Compound & Symmetry & System & Functional & Cell volume per atom [Å³ per atom] \\
\hline
SiGa & P63mc & at 2 GPa & r²SCAN & 20.6 \\